Q: What does LAK + Boltzmann transport with a constant mean free path give for CaPtGe2 (space group No. 71) (relaxed using the r2SCAN functional, a the shortest axis and c the longest) (remark: the same calculation in r2SCAN missed its lab check; a component's sign depends on the scattering that is assumed; so anisotropic that a polycrystal's value can lie far from the mean)?
A: The low-field ordinary Hall constant at 295 K for a field applied along the a direction (positive if hole-like) is -3.30 ×10⁻¹⁰ m³/C, the low-field Hall coefficient R_0 for H ∥ b at T = 295 K is 1.59 ×10⁻¹⁰ m³/C, the low-field ordinary Hall coefficient R_H at 295 K for B ∥ c is -0.277 ×10⁻¹⁰ m³/C and the orientation-averaged normal Hall coefficient at 295 K (low field, negative for n-type conduction) is -0.661 ×10⁻¹⁰ m³/C.

Task: estimate the PBEsol + Boltzmann transport with a constant relaxation time result for Pt2ZrIn (space group No. 225) (r2SCAN-optimized geometry) (remark: the same calculation in r2SCAN missed its lab check on Hall coefficients for a constant mean free path; the lattice has imaginary phonons at 295 K in one or more functionals).
Answer: ordinary R_H (295 K, B → 0) 0.255 ×10⁻¹⁰ m³/C

Q: What does LAK + Boltzmann transport with a constant mean free path give for IrIn3 (space group No. 136) (r2SCAN-optimized geometry) (remark: the same calculation in r2SCAN missed its lab check; the mean Hall coefficient's sign depends on the scattering that is assumed)?
A: The low-field ordinary Hall constant at 295 K for a field applied along the a direction (positive if hole-like) is 14.7 ×10⁻¹⁰ m³/C, the low-field ordinary Hall coefficient R_H at 295 K for B ∥ c is -20.5 ×10⁻¹⁰ m³/C and the orientation-averaged normal Hall coefficient at 295 K (low field, negative for n-type conduction) is 3.00 ×10⁻¹⁰ m³/C.

Task: estimate the r²SCAN with spin–orbit coupling + Boltzmann transport with a constant mean free path result for LaPtSi2 (space group No. 63) (r²SCAN geometry, c < a < b setting) (remark: the same calculation in r2SCAN missed its lab check; so anisotropic that a polycrystal's value can lie far from the mean).
Answer: low-field ordinary Hall constant at 295 K for a field applied along the a direction (positive if hole-like) 3.12 ×10⁻¹⁰ m³/C, low-field Hall coefficient R_0 for H ∥ b at T = 295 K 1.38 ×10⁻¹⁰ m³/C, low-field ordinary Hall coefficient R_H at 295 K for B ∥ c 3.60 ×10⁻¹⁰ m³/C and orientation-averaged normal Hall coefficient at 295 K (low field, negative for n-type conduction) 2.70 ×10⁻¹⁰ m³/C

Task: estimate the LAK + Boltzmann transport with a constant relaxation time result for LiPdIn2 (space group No. 225) (r2SCAN-optimized geometry) (remark: the same calculation in r2SCAN missed its lab check on Hall coefficients for a constant mean free path).
Answer: ordinary R_H (295 K, B → 0) 1.95 ×10⁻¹⁰ m³/C

Q: What does r²SCAN + Boltzmann transport with electron-phonon scattering give for β′-MgAg (remark: this method missed its lab check on Hall coefficients for a constant mean free path)?
A: The ordinary R_H (295 K, B → 0) is 0.383 ×10⁻¹⁰ m³/C and the phonon-limited μ_H(295 K) is 10 cm2/V·s.

Task: estimate the PBEsol + Boltzmann transport with electron-phonon scattering result for Li2CdPb (space group Fm-3m) (remark: the same calculation in r2SCAN missed its lab check on Hall coefficients for a constant mean free path; may not be converged).
Answer: ordinary R_H (295 K, B → 0) 0.122 ×10⁻¹⁰ m³/C and phonon-limited μ_H(295 K) 0.80 cm2/V·s

Task: estimate the HSE06 + Boltzmann transport with a constant mean free path result for RhGe4 (space group No. 152) (r2SCAN-optimized geometry) (remark: the same calculation in r2SCAN missed its lab check; so anisotropic that a polycrystal's value can lie far from the mean).
Answer: low-field ordinary Hall constant at 295 K for a field applied along the a direction (positive if hole-like) 7.26 ×10⁻¹⁰ m³/C, low-field ordinary Hall coefficient R_H at 295 K for B ∥ c 23.9 ×10⁻¹⁰ m³/C and orientation-averaged normal Hall coefficient at 295 K (low field, negative for n-type conduction) 12.8 ×10⁻¹⁰ m³/C

Task: estimate the PBEsol + Boltzmann transport with a constant mean free path result for NaPd3Si2 (space group No. 44) (r²SCAN geometry, c < a < b setting) (remark: the same calculation in r2SCAN missed its lab check).
Answer: low-field ordinary Hall constant at 295 K for a field applied along the a direction (positive if hole-like) 1.98 ×10⁻¹⁰ m³/C, low-field Hall coefficient R_0 for H ∥ b at T = 295 K -9.89 ×10⁻¹⁰ m³/C, low-field ordinary Hall coefficient R_H at 295 K for B ∥ c -7.01 ×10⁻¹⁰ m³/C and orientation-averaged normal Hall coefficient at 295 K (low field, negative for n-type conduction) -4.97 ×10⁻¹⁰ m³/C

Task: estimate the HSE06 + Boltzmann transport with a constant mean free path result for TaNi3 (space group Pmmn) (r2SCAN structure, axes a < c < b) (remark: the same calculation in r2SCAN missed its lab check; so anisotropic that a polycrystal's value can lie far from the mean).
Answer: low-field ordinary Hall constant at 295 K for a field applied along the a direction (positive if hole-like) 2.49 ×10⁻¹⁰ m³/C, low-field Hall coefficient R_0 for H ∥ b at T = 295 K -0.369 ×10⁻¹⁰ m³/C, low-field ordinary Hall coefficient R_H at 295 K for B ∥ c 0.147 ×10⁻¹⁰ m³/C and orientation-averaged normal Hall coefficient at 295 K (low field, negative for n-type conduction) 0.757 ×10⁻¹⁰ m³/C

Q: What does PBEsol + Boltzmann transport with a constant mean free path give for AuPb3 (space group No. 121) (r2SCAN-optimized geometry) (remark: the same calculation in r2SCAN missed its lab check; a component's sign depends on the scattering that is assumed)?
A: The low-field ordinary Hall constant at 295 K for a field applied along the a direction (positive if hole-like) is 0.995 ×10⁻¹⁰ m³/C, the low-field ordinary Hall coefficient R_H at 295 K for B ∥ c is 0.068 ×10⁻¹⁰ m³/C and the orientation-averaged normal Hall coefficient at 295 K (low field, negative for n-type conduction) is 0.686 ×10⁻¹⁰ m³/C.

Task: estimate the r²SCAN with spin–orbit coupling + Boltzmann transport with a constant relaxation time result for Y4Rh9Si5 (space group No. 166) (r2SCAN-optimized geometry) (remark: the same calculation in r2SCAN missed its lab check on Hall coefficients for a constant mean free path; so anisotropic that a polycrystal's value can lie far from the mean).
Answer: low-field ordinary Hall constant at 295 K for a field applied along the a direction (positive if hole-like) 4.32 ×10⁻¹⁰ m³/C, low-field ordinary Hall coefficient R_H at 295 K for B ∥ c 8.50 ×10⁻¹⁰ m³/C and orientation-averaged normal Hall coefficient at 295 K (low field, negative for n-type conduction) 5.71 ×10⁻¹⁰ m³/C